| Compound | Symmetry | Case | Functional | Remark | Result |
|---|---|---|---|---|---|
| Co2Ni3Pd2 (11-20) | R3m | 3.9 Å film | DFT-PBEsol | - | net spin moment 0.98 μB per atom |
| In2N3Sc | P-3m1 | - | SCAN+rVV10 | doubtful: it includes the strain energy of another functional's geometry | formation energy -0.72 eV per atom |
| Al3Ru4W (1 0 0) | I4/mmm | 4.2 Å film | DFT-HSE06 | doubtful | average DOS within approximately ±0.2 eV of the Fermi level 0.542 states/eV per atom |
| AuBaS3Sc | Cmcm | - | PET-MAD-S 1.6 (machine-learned potential) | - | bulk elastic modulus 56 GPa |
| CuCrS2 | R3m | (11-20) surface, 6.9 Å film | SCAN | doubtful: it includes the strain energy of another functional's geometry | surface formation energy 0.81 J/m^2 |
| Al3Ti2 (1 1 0) | P4/m | 17.7 Å film | HSEsol | doubtful: it includes the strain energy of another functional's geometry | surface formation energy 2.56 J/m^2 |
| Cu2In2Sb (1 0 0) | C2/m | 4.3 Å film | optB86b-vdW | - | E_vac − EF 4.62 eV |
| As5In8P3 | Cm | Hg-on-In substitution (site 6 of 6), 1 in 16 | DFT-r2SCAN | - | substitutional energy 1.59 eV |
| spinel Ga2O4Zn | Fd-3m | Ti-on-Zn substitution, 25% Ti | DFT-HSE06 | doubtful: the moment doesn't fit the electron count, so bands are partly filled on this k-mesh | calculated maximum gap around the Fermi energy 3.963 eV; calculated E_gap (HOMO-LUMO) 0.000 eV; M_tot per cell 1.75 Bohr magnetons; highest spin moment of any atom 1.495 Bohr magnetons |
| HfN7TiZr5 | Cm | Cl-on-N substitution (site 2 of 7), 1 in 21 | DFT-r2SCAN | doubtful | substitutional energy 2.84 eV |
| Al2AsCuSe2 | F222 | - | DFT-PBEsol | doubtful: it relaxed to a cell whose proportions differ from the given one's by over 8% | cell volume per atom 21.9 Å^3/atom |
| CaPb2S2SnTe2 | P2/m | - | DFT-HSE06 | doubtful: the cell's symmetry or starting geometry may have kept it from a lower structure | calculated band-gap energy 0.44 eV |